Calculated properties

1. trigonal Zr3Ta2AlC2 [P3m1, #156]: MGGAC mean density of states in a window of roughly ±0.2 eV centred on E_F 0.596 states/eV per atom
2. triclinic InNH5OF4 [P-1, #2], neutral point defect Va_H (site 3 of 5), cell size N_atoms = 24: evGW@r2SCAN computed energy gap between occupied and unoccupied states 7.232 eV
3. orthorhombic V2Rh3 [Immm, #71]: PET-MAD-S 1.6 (machine-learned potential) E_form -0.38 eV atom⁻¹
4. V4Ru3Co [P4/mmm], (110) surface, 6.3 Å film: r2SCAN meta-GGA (remark: doubtful) mean density of states in a window of roughly ±0.2 eV centred on E_F 0.972 states/eV per atom, near-E_F spin polarization 31.41 %, highest spin moment of any atom 1.569 μB
5. rhombohedral Ti2Co3Al2 [R3m, #160]: EAM (force field) (remark: doubtful: it relaxed to a cell whose proportions differ from the given one's by over 8%; without LO-TO splitting) highest Γ-point phonon frequency 306 cm⁻¹
6. MnSb4Se7 [C2/m], neutral Sb vacancy (7-fold site), 36-atom cell: optB88-vdW (remark: not the ground state) computed energy gap between occupied and unoccupied states 0.000 eV
7. orthorhombic MgSc6Ir5(001) slab [Immm, #71], 6.9 Å thick film: r2SCAN meta-GGA mean density of states in a window of roughly ±0.2 eV centred on E_F 0.761 states/eV per atom
8. tetragonal NdCuAl3 [I4mm, #107]: GGA-PBEsol magnetic moment per atom 0.67 μB per atom
9. RuIr2Co [I-4m2], Ag substituting for Ir (site 1 of 2), 1 in 16: r2SCAN meta-GGA mean density of states in a window of roughly ±0.4 eV centred on E_F 0.984 states/eV per atom, near-E_F spin polarization -3.43 %, total spin magnetic moment of the cell 19.79 μB
10. tetragonal Ta2AuAl(110) slab [P4mm, #99], 8.0 Å thick film: r2SCAN+SOC computed E_g 0.00 eV
11. trigonal MgCd2S3 [P3m1, #156]: HSE06 hybrid DFT computed widest DOS gap near the Fermi level E_F 2.543 eV, computed energy gap between occupied and unoccupied states 2.543 eV
12. tetragonal TiMn2Al [P4/mmm, #123], point defect Re_Mn, 1 in every 16 substituted: GGA-PBEsol mean density of states in a window of roughly ±0.4 eV centred on E_F 0.728 states/eV per atom, near-E_F spin polarization -48.47 %, total spin magnetic moment of the cell 22.53 μB, highest spin moment of any atom 1.864 μB
13. orthorhombic NbVMoSi2 [Cmmm, #65]: HISS mean density of states in a window of roughly ±0.4 eV centred on E_F 0.381 states/eV per atom, mixing enthalpy with respect to P4/mbm Nb2MoSi2 and P4/mbm V2MoSi2 21.33 meV per atom
14. monoclinic Bi4Al3GaO12 [P2, #3]: HSE06 hybrid DFT (remark: doubtful: it includes the strain energy of another functional's geometry) mixing enthalpy with respect to Pcca BiGaO3 and Pcca BiAlO3 1.470 meV per atom
15. trigonal ZrSn3S7Te [P3m1, #156], neutral point defect Va_S (site 3 of 7), cell size N_atoms = 36: r2SCAN+D3(BJ) mean radial displacement of the defect's first coordination shell (positive outward) 0.074 Å, maximum change in position of a host atom 0.659 Å
16. SrBiO2Br [P21/m], (010) surface, 6.4 Å film: HSE06 hybrid DFT (remark: doubtful: the cell's symmetry or starting geometry may have kept it from a lower structure) z_max − z_min of the slab's atomic positions 4.293 Å
17. hexagonal Co2PdNi(11-20) slab [P-6m2, #187], 5.1 Å thick film: EAM (force field) E_surf 1.95 J/m2
18. La2NiN2 [I4/mmm], neutral Ni vacancy, 25-atom cell: HSEsol mean density of states in a window of roughly ±0.4 eV centred on E_F 0.143 states/eV per atom
19. orthorhombic HfFe6Ga6 [Immm, #71]: HSEsol mean density of states in a window of roughly ±0.4 eV centred on E_F 0.329 states/eV per atom, near-E_F spin polarization -19.70 %, highest spin moment of any atom 2.880 μB
20. tetragonal CsK2InBr4 [I4/mmm, #139]: PET-OMAD-S (machine-learned potential) cell volume per atom 38.0 Å3/atom
21. Ga3AlP4 [I-42m]: HISS computed widest DOS gap near the Fermi level E_F 2.565 eV, computed energy gap between occupied and unoccupied states 2.565 eV
22. VCoNi3Si7 [Amm2], Ga substituting for Si (site 3 of 5), 1 in 14: GGA-PBEsol substitution energy 0.27 eV
23. In2ZrTe3 [C2/m], (010) surface, 12.8 Å film: vdW-DF-cx IP 4.63 eV
24. cubic Ti6Ir7Al16 [Fm-3m, #225], neutral point defect Va_Ir (site 2 of 2), cell size N_atoms = 29: optB86b-vdW mean density of states in a window of roughly ±0.4 eV centred on E_F 0.532 states/eV per atom
25. orthorhombic La4CoBi2 [Cmmm, #65]: HISS+SOC mean density of states in a window of roughly ±0.4 eV centred on E_F 0.525 states/eV per atom
26. hexagonal MnFeAs(10-10) slab [P-62m, #189], 10.7 Å thick film: HSE06 hybrid DFT magnetic moment per atom 2.04 μB per atom
27. monoclinic InGaAl2B2Sb6 [C2, #5]: LAK (remark: doubtful: it includes the strain energy of another functional's geometry) mixing enthalpy with respect to Imm2 InAlBSb3 and Imm2 GaAlBSb3 5.690 meV per atom
28. tetragonal Nb2MoSi2 [P4/mbm, #127], point defect Cr_Mo, 1 in every 6 substituted: SOGGA (remark: doubtful) total spin magnetic moment of the cell 1.159 μB
29. rhombohedral LuBiO3(11-20) slab [R3c, #161], 8.8 Å thick film: HISS computed E_g 4.03 eV
30. hexagonal Pd6AuSn [P-6m2, #187]: r2SCAN meta-GGA theoretical density 12.55 g/cm3, average nearest-neighbor distance 2.800 Å, lattice parameter a 5.610 Å, c-axis lattice parameter 4.633 Å, avg. distance from Pd to its 12 NNs 2.815 Å
31. orthorhombic HfZr6C2N5 [Imm2, #44], point defect B_N (site 4 of 5), 1 in every 10 substituted: GGA-PBEsol (remark: doubtful: two programs disagree under PBEsol) substitution energy 2.78 eV
32. hexagonal Hf4ZnAlN2(11-20) slab [P-6m2, #187], 8.0 Å thick film: MS0 (remark: doubtful: it includes the strain energy of another functional's geometry) E_surf 2.05 J/m2